formula; symmetry; system; theory; calculated smallest direct gap [eV]
CsKBr2; R-3m; (11-20) surface plane, 9.9 Å film; HSE06; 4.806